Simulation summary

## Rb2SnVI6 (#225)
r²SCAN+U+rVV10 shifted to the HSE06 gap results
direct optical absorption onset E_onset at 10 μm⁻¹: 3.35 eV
direct absorption coefficient at 589 nm: 0.00 per μm
ideal PCE at 0.5 μm absorber thickness (direct transitions only): 3.2 %

## (NH4)2SnCl6 (Fm-3m)
r²SCAN+rVV10 shifted to the HSE06 gap results
direct optical absorption onset E_onset at 10 μm⁻¹: 4.95 eV
direct absorption coefficient at 589 nm: 0.00 per μm
ideal PCE at 0.5 μm absorber thickness (direct transitions only): 0.0 %

## PtPuBr6 (C2/m)
r²SCAN+rVV10 shifted to the HSE06 gap results
direct optical absorption onset E_onset at 10 μm⁻¹: 1.18 eV
ideal PCE at 0.5 μm absorber thickness (direct transitions only): 32.2 %

## Li3(NH3)12AsSe4 (#217)
r²SCAN+rVV10 shifted to the HSE06 gap results
direct optical absorption onset E_onset at 10 μm⁻¹: 3.53 eV
direct absorption coefficient at 589 nm: 0.00 per μm
ideal PCE at 0.5 μm absorber thickness (direct transitions only): 1.1 %

## Tl2CdNiF6 (Fm-3m)
r²SCAN+U shifted to the HSE06 gap results
direct optical absorption onset E_onset at 10 μm⁻¹: 5.21 eV
direct absorption coefficient at 589 nm: 0.00 per μm
ideal PCE at 0.5 μm absorber thickness (direct transitions only): 0.0 %

## Fe3Al2Si3O12 (Cc)
r²SCAN+U shifted to the HSE06 gap results
direct optical absorption onset E_onset at 10 μm⁻¹: 6.21 eV
direct absorption coefficient at 589 nm: 0.00 per μm
ideal PCE at 0.5 μm absorber thickness (direct transitions only): 0.0 %

## MgCoH3 (#221)
r²SCAN shifted to the HSE06 gap results
direct optical absorption onset E_onset at 10 μm⁻¹: 3.66 eV
direct absorption coefficient at 589 nm: 0.00 per μm
ideal PCE at 0.5 μm absorber thickness (direct transitions only): 0.9 %

## cubic double perovskite Sr2CrSbO6
r²SCAN+U shifted to the HSE06 gap results
direct optical absorption onset E_onset at 10 μm⁻¹: 5.61 eV
direct absorption coefficient at 589 nm: 0.00 per μm
ideal PCE at 0.5 μm absorber thickness (direct transitions only): 0.0 %

## KAgZnCl5 (#15)
r²SCAN+rVV10 shifted to the HSE06 gap results
direct optical absorption onset E_onset at 10 μm⁻¹: 1.27 eV
ideal PCE at 0.5 μm absorber thickness (direct transitions only): 28.5 %

## Cs2NaYAt6 (#225)
r²SCAN shifted to the HSE06 gap with spin–orbit coupling results
direct optical absorption onset E_onset at 10 μm⁻¹: 3.26 eV
direct absorption coefficient at 589 nm: 0.00 per μm
ideal PCE at 0.5 μm absorber thickness (direct transitions only): 4.0 %

## Ba2GaNbO6 (#225)
r²SCAN shifted to the HSE06 gap results
direct optical absorption onset E_onset at 10 μm⁻¹: 5.22 eV
direct absorption coefficient at 589 nm: 0.00 per μm
ideal PCE at 0.5 μm absorber thickness (direct transitions only): 0.0 %

## bixbyite Al2O3 (Ia-3)
r²SCAN shifted to the HSE06 gap results
direct optical absorption onset E_onset at 10 μm⁻¹: 8.10 eV
direct absorption coefficient at 589 nm: 0.00 per μm
ideal PCE at 0.5 μm absorber thickness (direct transitions only): 0.0 %

## Fe2SiO4 (#148)
r²SCAN+U shifted to the HSE06 gap results
direct optical absorption onset E_onset at 10 μm⁻¹: 3.69 eV
direct absorption coefficient at 589 nm: 0.00 per μm
ideal PCE at 0.5 μm absorber thickness (direct transitions only): 2.5 %

## Ba2YNbO6 (#201)
r²SCAN shifted to the HSE06 gap results
direct optical absorption onset E_onset at 10 μm⁻¹: 4.96 eV
direct absorption coefficient at 589 nm: 0.00 per μm
ideal PCE at 0.5 μm absorber thickness (direct transitions only): 0.0 %

## K2HfTeO6 (#225)
r²SCAN shifted to the HSE06 gap results
direct optical absorption onset E_onset at 10 μm⁻¹: 5.75 eV
direct absorption coefficient at 589 nm: 0.00 per μm
ideal PCE at 0.5 μm absorber thickness (direct transitions only): 0.0 %

## LaAu3Sc4O12 (#204)
r²SCAN shifted to the HSE06 gap results
direct optical absorption onset E_onset at 10 μm⁻¹: 3.91 eV
direct absorption coefficient at 589 nm: 0.00 per μm
ideal PCE at 0.5 μm absorber thickness (direct transitions only): 0.7 %

## Sm3Fe5O12 garnet
r²SCAN+U shifted to the HSE06 gap results
direct optical absorption onset E_onset at 10 μm⁻¹: 4.15 eV
direct absorption coefficient at 589 nm: 0.00 per μm
ideal PCE at 0.5 μm absorber thickness (direct transitions only): 0.2 %

## Rb2SrMnF6 (Fm-3m)
r²SCAN+U shifted to the HSE06 gap results
direct optical absorption onset E_onset at 10 μm⁻¹: 8.92 eV
direct absorption coefficient at 589 nm: 0.00 per μm
ideal PCE at 0.5 μm absorber thickness (direct transitions only): 0.0 %

## Cs2KDyCl6 (#225)
r²SCAN+rVV10 shifted to the HSE06 gap results
direct optical absorption onset E_onset at 10 μm⁻¹: 6.92 eV
direct absorption coefficient at 589 nm: 0.00 per μm
ideal PCE at 0.5 μm absorber thickness (direct transitions only): 0.0 %

## Dy3Ga5O12 garnet
r²SCAN shifted to the HSE06 gap results
direct optical absorption onset E_onset at 10 μm⁻¹: 6.09 eV
direct absorption coefficient at 589 nm: 0.00 per μm
ideal PCE at 0.5 μm absorber thickness (direct transitions only): 0.0 %

## RbNa3Ca4Br12 (#204)
r²SCAN+rVV10 shifted to the HSE06 gap results
direct optical absorption onset E_onset at 10 μm⁻¹: 6.37 eV
direct absorption coefficient at 589 nm: 0.00 per μm
ideal PCE at 0.5 μm absorber thickness (direct transitions only): 0.0 %

## K4CdNp3O12 (#229)
r²SCAN shifted to the HSE06 gap results
direct optical absorption onset E_onset at 10 μm⁻¹: 4.48 eV
direct absorption coefficient at 589 nm: 0.00 per μm
ideal PCE at 0.5 μm absorber thickness (direct transitions only): 0.0 %

## BaSi2S5 (#227)
r²SCAN+rVV10 shifted to the HSE06 gap results
direct optical absorption onset E_onset at 10 μm⁻¹: 4.83 eV
direct absorption coefficient at 589 nm: 0.00 per μm
ideal PCE at 0.5 μm absorber thickness (direct transitions only): 0.0 %

## Na5OsO6 (#12)
r²SCAN shifted to the HSE06 gap results
direct optical absorption onset E_onset at 10 μm⁻¹: 1.50 eV
ideal PCE at 0.5 μm absorber thickness (direct transitions only): 23.4 %